First-principles data

When the aqueous equilibrium [Ge(OH)5]⁻ + C2H2O4 ⇌ [Ge(C2O4)(OH)3(H2O)]⁻ + H2O (ligand, in any protonation state: oxalate) is calculated with PBE0-D3(BJ)/SMD//B3LYP-D4 with no outer waters (remark: not checked against measurements, and ωB97M-V/SMD's mean absolute error on binding constants is 8.1 log units), the decadic logarithm of K_eq at 25 °C is 12.0.
We ran r2SCAN+rVV10 on the reaction 1/2 Br2(g) → Br(surface) on initially clean NiAl(110) after adsorption of 17.3 Br atoms per nm² (periodic surface cell, 0.92 nm² in area) (remark: this method missed its lab check; a rebuilt layer, which a real surface needn't reach) and found that its mean ΔE_rxn from zero up to this coverage is -1.42 eV and its mean differential reaction energy over the coverage step from 13.0 per nm² to this coverage is -0.76 eV.